Computed values

Task: estimate the scalar-relativistic ωB97M-V result for an isolated pair of neutral Ga and Mo atoms (lowest electronic state found, relative to the separate atoms) (remark: not checked against measurements).
Answer: pair potential V(r) at r = 0.3 Å 8275.5 eV, pair potential V(r) at r = 0.35 Å 5574.6 eV, pair potential V(r) at r = 0.4 Å 3855.7 eV, pair potential V(r) at r = 0.45 Å 2760.5 eV, pair potential V(r) at r = 0.5 Å 2038.3 eV and pair potential V(r) at r = 0.6 Å 1081.2 eV

Task: estimate the scalar-relativistic PBE0 result for the Na–Sc pair (neutral atoms, isolated) (lowest state found, referenced to the free atoms) (remark: not checked against measurements).
Answer: pair potential V(r) at r = 1.5 Å 9.113 eV, pair potential V(r) at r = 1.6 Å 6.354 eV, pair potential V(r) at r = 1.8 Å 3.269 eV, pair potential V(r) at r = 2 Å 1.751 eV, pair potential V(r) at r = 2.2 Å 0.907 eV and pair potential V(r) at r = 2.4 Å 0.418 eV

Task: estimate the scalar-relativistic LDA result for the Li–Nb pair (neutral atoms, isolated) (lowest state found, referenced to the free atoms) (remark: not checked against measurements).
Answer: pair potential V(r) at r = 1.4 Å 4.115 eV, pair potential V(r) at r = 1.5 Å 2.812 eV, pair potential V(r) at r = 1.6 Å 1.909 eV, pair potential V(r) at r = 1.8 Å 0.248 eV, pair potential V(r) at r = 2 Å -0.610 eV and pair potential V(r) at r = 2.2 Å -1.087 eV

Task: estimate the scalar-relativistic MP2 result for an isolated pair of neutral Ne and Sr atoms (lowest electronic state found, relative to the separate atoms) (remark: not checked against measurements).
Answer: pair potential V(r) at r = 0.5 Å 803.7 eV, pair potential V(r) at r = 0.6 Å 469.7 eV, pair potential V(r) at r = 0.7 Å 275.8 eV, pair potential V(r) at r = 0.8 Å 166.4 eV, pair potential V(r) at r = 0.9 Å 104.9 eV and pair potential V(r) at r = 1 Å 69.30 eV

Task: estimate the scalar-relativistic MP2 result for the Ca–Ag pair (neutral atoms, isolated) (lowest state found, referenced to the free atoms) (remark: not checked against measurements).
Answer: pair potential V(r) at r = 2.2 Å -0.116 eV and pair potential V(r) at r = 2.4 Å -0.851 eV

Q: What does scalar-relativistic MP2 give for the Mo–Xe pair (neutral atoms, isolated) (lowest state found, referenced to the free atoms) (remark: not checked against measurements)?
A: The pair potential V(r) at r = 1.4 Å is 59.23 eV, the pair potential V(r) at r = 1.5 Å is 40.35 eV, the pair potential V(r) at r = 1.6 Å is 27.39 eV, the pair potential V(r) at r = 1.8 Å is 12.68 eV, the pair potential V(r) at r = 2 Å is 6.222 eV and the pair potential V(r) at r = 2.4 Å is 1.498 eV.

Q: What does scalar-relativistic PBE0 give for an isolated pair of neutral Cu and Hf atoms (lowest electronic state found, relative to the separate atoms) (remark: not checked against measurements; lacks spin-orbit coupling, which matters here)?
A: The pair potential V(r) at r = 1 Å is 141.5 eV, the pair potential V(r) at r = 1.1 Å is 86.46 eV, the pair potential V(r) at r = 1.2 Å is 53.11 eV, the pair potential V(r) at r = 1.3 Å is 32.76 eV, the pair potential V(r) at r = 1.4 Å is 20.31 eV and the pair potential V(r) at r = 1.5 Å is 12.51 eV.

Q: What does scalar-relativistic r2SCAN give for the K–Au pair (neutral atoms, isolated) (lowest state found, referenced to the free atoms) (remark: not checked against measurements)?
A: The pair potential V(r) at r = 0.7 Å is 677.7 eV, the pair potential V(r) at r = 0.8 Å is 402.5 eV, the pair potential V(r) at r = 0.9 Å is 245.7 eV, the pair potential V(r) at r = 1 Å is 154.6 eV, the pair potential V(r) at r = 1.1 Å is 99.50 eV and the pair potential V(r) at r = 1.2 Å is 64.71 eV.

Q: What does scalar-relativistic Hartree-Fock give for the I–Ba pair (neutral atoms, isolated) (lowest state found, referenced to the free atoms) (remark: not checked against measurements)?
A: The pair potential V(r) at r = 2.4 Å is 0.823 eV and the pair potential V(r) at r = 2.6 Å is -1.403 eV.

Q: What does scalar-relativistic r2SCAN give for the Cr–Sn pair (neutral atoms, isolated) (lowest state found, referenced to the free atoms) (remark: not checked against measurements)?
A: The pair potential V(r) at r = 0.7 Å is 604.7 eV, the pair potential V(r) at r = 0.8 Å is 370.1 eV, the pair potential V(r) at r = 0.9 Å is 239.8 eV, the pair potential V(r) at r = 1 Å is 159.7 eV, the pair potential V(r) at r = 1.1 Å is 106.5 eV and the pair potential V(r) at r = 1.2 Å is 70.52 eV.

Task: estimate the scalar-relativistic r2SCAN result for the Si–Tc pair (neutral atoms, isolated) (lowest state found, referenced to the free atoms) (remark: not checked against measurements).
Answer: pair potential V(r) at r = 0.2 Å 10929.9 eV, pair potential V(r) at r = 0.25 Å 6693.8 eV, pair potential V(r) at r = 0.3 Å 4379.6 eV, pair potential V(r) at r = 0.35 Å 3036.5 eV, pair potential V(r) at r = 0.4 Å 2183.7 eV and pair potential V(r) at r = 0.45 Å 1568.7 eV

Task: estimate the scalar-relativistic CCSD(T) result for the N–Sb pair (neutral atoms, isolated) (lowest state found, referenced to the free atoms) (remark: not checked against measurements).
Answer: pair potential V(r) at r = 1 Å 63.81 eV, pair potential V(r) at r = 1.1 Å 38.61 eV, pair potential V(r) at r = 1.2 Å 21.83 eV, pair potential V(r) at r = 1.3 Å 11.00 eV, pair potential V(r) at r = 1.4 Å 4.252 eV and pair potential V(r) at r = 1.5 Å 0.228 eV

Task: estimate the scalar-relativistic ωB97M-V result for the Mg–Co pair (neutral atoms, isolated) (lowest state found, referenced to the free atoms) (remark: not checked against measurements).
Answer: pair potential V(r) at r = 0.15 Å 10956.3 eV, pair potential V(r) at r = 0.2 Å 6250.0 eV, pair potential V(r) at r = 0.25 Å 3968.3 eV, pair potential V(r) at r = 0.3 Å 2644.2 eV, pair potential V(r) at r = 0.35 Å 1776.6 eV and pair potential V(r) at r = 0.4 Å 1228.9 eV

Q: What does scalar-relativistic r2SCAN give for an isolated pair of neutral Cu and Xe atoms (lowest electronic state found, relative to the separate atoms) (remark: not checked against measurements)?
A: The pair potential V(r) at r = 0.7 Å is 733.2 eV, the pair potential V(r) at r = 0.8 Å is 443.1 eV, the pair potential V(r) at r = 0.9 Å is 268.1 eV, the pair potential V(r) at r = 1 Å is 164.2 eV, the pair potential V(r) at r = 1.1 Å is 102.8 eV and the pair potential V(r) at r = 1.2 Å is 65.64 eV.

Task: estimate the scalar-relativistic PBE0 result for the Be–I pair (neutral atoms, isolated) (lowest state found, referenced to the free atoms) (remark: not checked against measurements).
Answer: pair potential V(r) at r = 0.125 Å 9670.8 eV, pair potential V(r) at r = 0.15 Å 7064.4 eV, pair potential V(r) at r = 0.2 Å 4170.5 eV, pair potential V(r) at r = 0.25 Å 2630.3 eV, pair potential V(r) at r = 0.35 Å 1205.7 eV and pair potential V(r) at r = 0.4 Å 871.9 eV

Task: estimate the scalar-relativistic MP2 result for the Fe–Co pair (neutral atoms, isolated) (lowest state found, referenced to the free atoms) (remark: not checked against measurements).
Answer: pair potential V(r) at r = 0.6 Å 574.1 eV, pair potential V(r) at r = 0.7 Å 312.2 eV, pair potential V(r) at r = 0.9 Å 100.9 eV, pair potential V(r) at r = 1 Å 55.19 eV and pair potential V(r) at r = 2 Å -1.265 eV

Task: estimate the scalar-relativistic ωB97M-V result for a neutral Tl atom interacting with a second neutral Tl atom in vacuum (lowest state found, referenced to the free atoms) (remark: not checked against measurements).
Answer: pair potential V(r) at r = 0.45 Å 8450.7 eV, pair potential V(r) at r = 0.5 Å 5909.9 eV, pair potential V(r) at r = 0.6 Å 3150.0 eV, pair potential V(r) at r = 0.7 Å 1803.1 eV, pair potential V(r) at r = 0.8 Å 1072.3 eV and pair potential V(r) at r = 0.9 Å 659.3 eV

Task: estimate the scalar-relativistic MP2 result for the Ne–Mn pair (neutral atoms, isolated) (lowest state found, referenced to the free atoms) (remark: not checked against measurements).
Answer: pair potential V(r) at r = 0.9 Å 72.04 eV, pair potential V(r) at r = 1 Å 47.34 eV, pair potential V(r) at r = 1.1 Å 30.64 eV, pair potential V(r) at r = 1.2 Å 20.08 eV, pair potential V(r) at r = 1.3 Å 13.16 eV and pair potential V(r) at r = 1.4 Å 8.514 eV

Q: What does scalar-relativistic LDA give for the Cs–Tl pair (neutral atoms, isolated) (lowest state found, referenced to the free atoms) (remark: not checked against measurements; lacks spin-orbit coupling, which matters here)?
A: The pair potential V(r) at r = 1.2 Å is 159.9 eV, the pair potential V(r) at r = 1.3 Å is 107.4 eV, the pair potential V(r) at r = 1.4 Å is 73.34 eV, the pair potential V(r) at r = 1.5 Å is 50.68 eV, the pair potential V(r) at r = 1.6 Å is 35.32 eV and the pair potential V(r) at r = 1.8 Å is 17.37 eV.

Q: What does scalar-relativistic ωB97M-V give for the Ag–I pair (neutral atoms, isolated) (lowest state found, referenced to the free atoms) (remark: not checked against measurements)?
A: The pair potential V(r) at r = 1.4 Å is 46.47 eV, the pair potential V(r) at r = 1.5 Å is 29.54 eV, the pair potential V(r) at r = 1.6 Å is 18.44 eV, the pair potential V(r) at r = 1.8 Å is 6.139 eV, the pair potential V(r) at r = 2 Å is 0.646 eV and the pair potential V(r) at r = 2.2 Å is -1.712 eV.

Q: What does scalar-relativistic CCSD(T) give for the Br–Y pair (neutral atoms, isolated) (lowest state found, referenced to the free atoms) (remark: not checked against measurements)?
A: The pair potential V(r) at r = 1.5 Å is 25.08 eV, the pair potential V(r) at r = 1.6 Å is 15.67 eV, the pair potential V(r) at r = 1.8 Å is 4.386 eV, the pair potential V(r) at r = 2 Å is -1.134 eV and the pair potential V(r) at r = 2.2 Å is -3.652 eV.

Q: What does scalar-relativistic Hartree-Fock give for the Ti–Sb pair (neutral atoms, isolated) (lowest state found, referenced to the free atoms) (remark: not checked against measurements)?
A: The pair potential V(r) at r = 0.6 Å is 1058.9 eV, the pair potential V(r) at r = 0.7 Å is 618.4 eV, the pair potential V(r) at r = 0.8 Å is 387.4 eV, the pair potential V(r) at r = 0.9 Å is 256.1 eV, the pair potential V(r) at r = 1 Å is 174.3 eV and the pair potential V(r) at r = 1.1 Å is 119.6 eV.

Task: estimate the scalar-relativistic LDA result for an isolated pair of neutral Ar atoms (lowest electronic state found, relative to the separate atoms) (remark: the same calculation in r2SCAN missed its lab check on noble gases' repulsion below 80 eV).
Answer: pair potential V(r) at r = 0.45 Å 1025.2 eV, pair potential V(r) at r = 0.5 Å 776.0 eV, pair potential V(r) at r = 0.6 Å 478.0 eV, pair potential V(r) at r = 0.7 Å 317.5 eV, pair potential V(r) at r = 0.8 Å 211.9 eV and pair potential V(r) at r = 0.9 Å 139.6 eV

Task: estimate the scalar-relativistic Hartree-Fock result for the Li–Rh pair (neutral atoms, isolated) (lowest state found, referenced to the free atoms) (remark: not checked against measurements).
Answer: pair potential V(r) at r = 0.1 Å 9139.5 eV, pair potential V(r) at r = 0.125 Å 6294.7 eV, pair potential V(r) at r = 0.15 Å 4556.6 eV, pair potential V(r) at r = 0.2 Å 2675.7 eV, pair potential V(r) at r = 0.25 Å 1738.4 eV and pair potential V(r) at r = 0.3 Å 1178.1 eV